Computed values

In₂AlGaSSe₃ (space group P3m1), uniaxially strained by -0.8% along [11̄00] | PBE+D3(BJ) | m_e*: 0.14 m0